DFT results

| crystal | symmetry | functional | net spin moment [μB/atom] |
|---|---|---|---|
| Ni$_8$Ir | No. 139 | r²SCAN | 0.8 |
| YZnAl | Ima2 | r²SCAN | 0.1 |
| GdCu$_2$InO$_4$ | No. 164 | r²SCAN | 0.0 |
| ZrTi$_6$Pb$_4$ | No. 166 | r²SCAN | 0.0 |